ordered CdTe0.25S0.25Se0.5 [#156], (3,3) superlattice | PET-OMat-S (machine-learned potential) | volume: 30 Å³/atom
zirconium(IV) sulfide, free-standing 2D crystal, bilayer, 180° twist, S above subsurface S | PBE+D3(BJ) | binding energy of the two layers: 0.360 J/m²
NbSSe, free-standing 2D crystal, bilayer, 180° twist, Se on top of S | PBE | calculated band gap: 0.0 eV
platinum(IV) selenide, free-standing 2D crystal, two monolayers in the same orientation, selenium above selenium | HSE06 | electron affinity: 4.4 eV
CNTaV [#156] | r2SCAN | formation energy: -0.8 eV/atom
ordered Sc0.5In0.5N [#156], (4,4) superlattice | PBE | hole mass (harmonic mean over directions): 1.251 m_e
Pb4C2SiGe [Pm], 2 + 2 superlattice | PET-MAD-S 1.6 (machine-learned potential) | formation energy: 1.0 eV/atom
AgAlSSe [#81], (2,2) superlattice | r2SCAN (remark: doubtful: it includes the strain energy of another functional's geometry) | formation energy: -0.8 eV/atom
PtSSe, free-standing 2D crystal, bilayer, 180° twist, Se on top of S | PBE+D3(BJ) (remark: doubtful) | ionization potential: 6.3 eV
MAX-phase GaNV2 | PET-MAD-S 1.6 (machine-learned potential) (remark: doubtful: it relaxed to a cell whose proportions differ from the given one's by over 8%) | volume: 11 Å³/atom
BiSbSe2Te, sheet, two layers, turned 180°, Se over Sb | PBE+D3 | calculated smallest direct gap: 0.659 eV
MoNbS4 [#8] | r2SCAN+D3(BJ) | mean distance from S to its 3 nearest neighbours: 2.432 Å